Ti2PdSiGe [Pmc21, no. 26]
functional: GGA-PBEsol
B_0: 161 GPa

AgAl6 intermetallic [I4/mmm, no. 139]
functional: GGA-PBEsol
B_0: 90 GPa

GdCuO3 [Pnma]
functional: r²SCAN
B_0: 132 GPa

ZrRhCuIn [F-43m]
functional: GGA-PBEsol
B_0: 157 GPa

magnesium copper antimonide MgCuSb [P63mc, no. 186]
functional: GGA-PBEsol
B_0: 73 GPa

cesium thallium chloride Cs2Tl3Cl5 [C2/m, no. 12]
functional: GGA-PBEsol
B_0: 16 GPa

Ba3Ag4Sn2 [C2/m]
functional: r²SCAN
B_0: 38 GPa

RhPt2Bi4 [C2/m]
functional: GGA-PBEsol
B_0: 94 GPa